| Crystal | System | Theory | Remark | Ground-state QTAIM charge of Mo [e] | QTAIM charge of Mo in the presence of the core hole, including the hole's charge [e] | Peak-to-peak variation of the initial-state molybdenum 3d5/2 shift among like atoms [eV] |
|---|---|---|---|---|---|---|
| Mo(110) (clean surface) | surface Mo atom (bonded to 10 Mo, and to C and Si of the adsorbate; 0.2 Å above the adsorbate-free surface's top heavy atom; one of 2 alike) beside reacted SiMe3F (split into C2H6FSi (on Mo) and CH3 (on Mo)), adsorbed at an areal density of 0.89/nm² | r2SCAN on r2SCAN+rVV10 geometries | other products may be lower | 0.27 | -0.21 | 0.06 |